Q: What does LDA give for perovskite-phase BaTiO₃ with Pb occupying 2 of the Ba sites in 8 formula units (Cm structure, one quasi-random supercell, no external stress, pseudo-cubic axes a, b, c from shortest to longest) (remark: not checked against measurements; includes local shifts around the defects)?
A: The mean polar off-centring of titanium along the a axis is 0.048 angstrom, the average Ti polar off-centering along b is 0.048 angstrom and the mean Ti polar displacement along the c axis is 0.133 angstrom.